| Crystal | Space group | System | Method | Remark | Result | observed |
|---|---|---|---|---|---|---|
| monoclinic Fe4Pt2Pd2Ni | C2/m | (100)-oriented surface, thickness t = 10.7 Å | DFT (PBEsol) | - | E_surf 2.24 J/m^2 | - |
| trigonal Zr6PdBi2 | P31m | neutral Zr-site vacancy (14-fold site), 27-site supercell | DFT (r2SCAN) | - | largest host-atom relaxation distance 0.194 Å | - |
| tetragonal YTiIr2Al | I-4m2 | - | DFT (PBEsol) | - | elastic modulus C33 242.6 GPa; elastic modulus C44 19.93 GPa; VRH Poisson's ratio 0.416; vL (polycrystal) 4.370 km s⁻¹; polycrystalline shear wave velocity 1.660 km s⁻¹; Debye temperature from elastic wave velocities 213.6 K | - |
| tetragonal Nb7Au | P4/mmm | - | DFT (PBEsol) | - | electronic DOS in a window of about ±0.4 eV centered on the Fermi energy 0.879 states/eV per atom | - |
| In2Ga3As3Sb2 | Imm2 | (100) surface, 6.3 Å film | HLE16 | - | ionization energy 5.96 eV | - |
| monoclinic In2Ge2O7 | - | Y-on-In substitution, site fraction 1/6 | GW (G0W0 from HSE06) | - | calculated maximum gap around the Fermi energy 4.861 eV; calculated energy of the lowest unoccupied state relative to the highest occupied state 4.861 eV | undoped In2Ge2O7 (C2/m): band gap 4.43 eV |
| YCu4 | I4/mmm | (001) surface, 8.9 Å film | optB86b-vdW | - | electronic DOS in a window of about ±0.2 eV centered on the Fermi energy 0.569 states/eV per atom | - |
| monoclinic LaPbO2Cl | P21/m | - | hybrid DFT (HSE06) | - | min. internuclear distance 2.309 Å | - |
| triclinic GaPSSe3 | P1 | Te-on-S substitution, site fraction 1/6 | hybrid DFT (HSE06) | - | lattice constant a 5.866 Å; lattice parameter b 5.930 Å; lattice parameter c 6.187 Å; mean dopant–neighbour distance over the 2 closest atoms 2.516 Å; ΔV/V (per-atom volumes) 1.897 % | - |
| monoclinic In2SSe2 | C2/m | 2D form, 1-layer slab | r²SCAN+D3(BJ) | - | CBM effective mass 0.48 m_0 | - |
| orthorhombic BaMg5Ga2 | Immm | (100)-oriented surface, thickness t = 11.2 Å | DFT (LDA) | - | calculated bandgap 0.00 eV | - |
| rhombohedral PdNi2Sn4 | R-3m | - | GAM | - | electronic DOS in a window of about ±0.2 eV centered on the Fermi energy 0.353 states/eV per atom | - |
| tetragonal Cd2TiO4 | P4322 | - | DFT (PBEsol) | - | median photon energy of the optical transitions 5.522 eV | - |
| trigonal BaY2S3 | P-3m1 | Br-on-S substitution (next to 3 Ba and 3 Y), doped with 16.7% bromine | optB88-vdW | - | electronic DOS in a window of about ±0.4 eV centered on the Fermi energy 0.447 states/eV per atom | - |
| MgPt3O6 | Cmmm | Be substituting for Mg, 1 in 4 | r²SCAN+rVV10 | - | energy of substitution 2.37 eV | - |
| monoclinic TiRu2IrCo4 | C2/m | neutral Ti-site vacancy, 32-site supercell | DFT (r2SCAN) | doubtful: the cells may be in different spin or electronic states, so their differences needn't come from the stated change | net spin magnetization integrated over the cell 30.61 Bohr magnetons | - |
| Ti3Ta | Imm2 | (100) surface, 4.2 Å film | r²SCAN+D3(BJ)-ATM+SOC | doubtful: it includes the strain energy of another functional's geometry | E_surf 2.39 J/m^2 | - |
| monoclinic In5N2PAs2 | Cm | - | DFT (PBEsol) | - | electronic DOS in a window of about ±0.4 eV centered on the Fermi energy 0.052 states/eV per atom | - |
| tetragonal MoPt5Cu4 | P4/mmm | (101)-oriented surface, thickness t = 5.4 Å | DFT (r2SCAN) | - | electron work function 5.03 eV | - |
| tetragonal Ir2ZnGa | P4/mmm | - | TM | - | calculated bandgap 0.00 eV | - |
| W4C3 | R-3m | (11-20) surface, 6.0 Å film | DFT (PBEsol) | - | electron work function 4.63 eV | - |
| monoclinic Rb5SrK2Zn4Ge4 | Cm | distant pair | hybrid DFT (HSE06) | doubtful | net spin magnetization integrated over the cell 0.000 Bohr magnetons | - |
| β-SeO2 | - | Nb-on-Se substitution (site 1 of 2), site fraction 1/8 | MS-B86bl | - | net spin magnetization integrated over the cell 1 Bohr magnetons; highest spin moment of any atom 0.759 Bohr magnetons | - |
| monoclinic Mg2Cd3S2Se3 | Cm | (010)-oriented surface, thickness t = 8.4 Å | HISS | - | calculated bandgap 3.38 eV | - |
| BaGa5 | - | thin (10-10)-oriented layer, thickness ~8 Å, Pt replacing the outermost Ga atoms | rMS-RPBEl | - | electron work function 3.20 eV | - |
| tetragonal RbF2 | I4/mmm | - | DFT (r2SCAN) | - | K0 24 GPa | - |
| tetragonal Y2In3Al3N8 | P-4 | neutral In-site vacancy (site 1 of 2), 32-site supercell | PBEsol+SOC | - | net spin magnetization integrated over the cell 1 Bohr magnetons; highest spin moment of any atom 0.311 Bohr magnetons; highest atom-resolved orbital moment mL in absolute value 0.001 Bohr magnetons | - |
| BeHg3S4 | P1 | In substituting for Hg (site 3 of 3), 1 in 12 | DFT (r2SCAN) | - | energy of substitution -0.65 eV | - |
| SrRhAs | P63/mmc | - | PET-OMat-S (machine-learned potential) | without LO-TO splitting | highest phonon wavenumber at q = 0 (without LO–TO splitting) 244 cm⁻¹ | - |
| tetragonal Cu8Sb | I4/mmm | neutral interstitial B atom, 27-site supercell | DFT (r2SCAN) | - | largest host-atom relaxation distance 0.147 Å | - |
| tetragonal Ag8As | I4/mmm | Li-on-Ag substitution (next to 11 Ag and 1 As), site fraction 1/24 | DFT (PBEsol) | - | energy of substitution -0.68 eV | - |
| Ni4Al | - | thin (001)-oriented layer, thickness ≈ 7 Å | hybrid DFT (HSE06) | doubtful: a missing or small moment may come from starting with too little spin, or none | electronic DOS in a window of about ±0.2 eV centered on the Fermi energy 0.595 states/eV per atom | - |